Fm-3m ScSb(100) on Fm-3m SrS(100), fit 2
functional: r2SCAN+rVV10 with HSE06 band edges
remark: this method failed a lab check: a barrier's change between two metals on one substrate
Schottky barrier Φn: 1.63 eV
Schottky barrier Φp: 1.79 eV

Fm-3m TiN(100) on I4/mcm CuAl2(110), fit 4
functional: r2SCAN+rVV10
work of separation (WoS): 1.38 J/m2
shortest interfacial contact distance: 2.00 Å
V_CPD: -1.66 eV